Calculated properties

Formula	Symmetry	Method	Remark	Result
C14H11ClN4O2S	P-1	r2SCAN+rVV10	-	effective electron mass at 8° to the [1$\bar{1}$0] direction 4.8 mₑ; effective electron mass at 3° to the [110] direction 8.6 mₑ
Ba$_2$Mn$_2$S$_5$	C2/m	DFT (r2SCAN)	-	bulk-to-shear modulus ratio 1.87; P-wave velocity V$_P$ 4.46 km/s; transverse sound velocity 2.49 km/s; mean acoustic wave velocity 2.78 km/s; θ$_{Debye}$ 285 K; minimum lattice thermal conductivity κ$_{min}$ 0.63 W/(m·K)
UZr$_2$F$_{11}$	Ibam	r2SCAN+U	-	net magnetic moment μ 0.00 μB per atom
KTiSn$_2$Cl$_8$	P2/m	r2SCAN+U+rVV10	-	⟨q$_{Bader}$⟩(K) 0.85 e; ⟨q$_{Bader}$⟩(Ti) 1.93 e; ⟨q$_{Bader}$⟩(Sn) 1.37 e; ⟨q$_{Bader}$⟩(Cl) -0.69 e
La$_3$ZrIn$_{12}$	P4/mmm	DFT (r2SCAN)	-	imaginary part of the interband dielectric function at 0.5 eV 89; imaginary part of the interband dielectric function at 0.75 eV 39; imaginary part of the interband dielectric function at 1 eV 31; imaginary part of the interband dielectric function at 1.25 eV 37; imaginary part of the interband dielectric function at 1.5 eV 35; imaginary part of the interband dielectric function at 2 eV 24
Li$_2$WO$_3$(TeO$_3$)	P2$_1$/c	DFT (r2SCAN)	-	tungsten 5d occupation number per atom 3.1; occupied W 5d band center relative to the valence band maximum -4.06 eV; tellurium 5s occupation number per atom 1.4; occupied Te 5s band center relative to the valence band maximum -7.92 eV; tellurium 5p occupation number per atom 1.9; occupied Te 5p band center relative to the valence band maximum -4.04 eV
CrMnPt$_2$	Pmmm	DFT (r2SCAN)	-	(ρλ)_max (worst transport axis) 17.1 ×10⁻¹⁶ Ω m²
La$_3$N$_2$Se	Cmcm	DFT (r2SCAN)	-	EFG V$_{zz}$ (Se) 7.67 ×10²¹ V/m²; asymmetry parameter of the electric field gradient at Se 0.35
NiCr$_2$Ti$_3$(PO$_4$)$_6$	P1	hybrid DFT (HSE06)	-	largest absolute integrated magnetization in any Cr atomic sphere 3.27 μB; largest absolute integrated magnetization in any Ni atomic sphere 1.74 μB
ordered Hf$_{0.5}$Zr$_{0.5}$CuGa	P$\bar{6}$m2	DFT (r2SCAN)	-	⟨V$_{Bader}$⟩(Hf) 14.1 Å3; ⟨V$_{Bader}$⟩(Zr) 15.2 Å3; ⟨V$_{Bader}$⟩(Cu) 16.2 Å3; ⟨V$_{Bader}$⟩(Ga) 18.1 Å3
Hf$_2$NiZnN	P4/nmm	DFT (r2SCAN)	-	imaginary part of the interband dielectric function at 0.5 eV 62; imaginary part of the interband dielectric function at 0.75 eV 35; imaginary part of the interband dielectric function at 1 eV 25; imaginary part of the interband dielectric function at 1.25 eV 23; imaginary part of the interband dielectric function at 1.5 eV 18; imaginary part of the interband dielectric function at 2 eV 18
ordered Cs$_{1.5}$Rb$_{0.5}$ZnGe	Pm	DFT (r2SCAN)	-	germanium 4s occupation number per atom 1.7; occupied Ge 4s band center relative to the valence band maximum -7.55 eV; germanium 4p occupation number per atom 4.1; occupied Ge 4p band center relative to the valence band maximum -1.26 eV
CsIn(CO$_3$)$_2$	R$\bar{3}$	r2SCAN with spin–orbit coupling	-	band gap E$_g$ including spin-orbit coupling (r2SCAN) 4.08 eV
Y2Pd6P	Fm-3m	DFT (r2SCAN)	elastically unstable	D$_{calc}$ 8.93 g/cc
Y$_2$TiPd$_3$Ga$_4$	P$\bar{4}$m2	DFT (r2SCAN)	-	Re(ε) at 633 nm -12; imaginary permittivity ε″ at 633 nm 17
TiTaWIr	F$\bar{4}$3m	DFT (r2SCAN)	-	imaginary part of the interband dielectric function at 0.5 eV 28; imaginary part of the interband dielectric function at 0.75 eV 53; imaginary part of the interband dielectric function at 1 eV 34; imaginary part of the interband dielectric function at 1.25 eV 39; imaginary part of the interband dielectric function at 1.5 eV 49; imaginary part of the interband dielectric function at 2 eV 53